We ran r²SCAN+U, by a search for non-collinear orders on TcRuFeO6 (C2) and found that its net moment with spins free to turn is 5.00 μB per formula unit.
When Fe7Te2I10 (C2/m) is calculated with r²SCAN+U+rVV10, by a search for non-collinear orders, the net moment with spins free to turn is 0.00 μB per formula unit.
When Mn3SrO4 (P-43m) is calculated with r²SCAN+U, by a search for non-collinear orders, the net moment with spins free to turn is 0.00 μB per formula unit.
When Ti4O7 (P1) is calculated with r²SCAN+U, by a search for non-collinear orders, the net moment with spins free to turn is 0.00 μB per formula unit.
When Mn2CN2S2 (C2/m) is calculated with r²SCAN+rVV10, by a search for non-collinear orders, the net moment with spins free to turn is 0.00 μB per formula unit.
When CdMn3N (Pm-3m) is calculated with LDA, by a search for non-collinear orders, the net moment with spins free to turn is 0.00 μB per formula unit.
We ran r²SCAN+U, by a search for non-collinear orders on MnCo2ZnO4 (I-42m) and found that its net moment with spins free to turn is 1.00 μB per formula unit.
We ran r²SCAN+U, by a search for non-collinear orders on Ru2MnO6 (P-31m) and found that its net moment with spins free to turn is 1.00 μB per formula unit.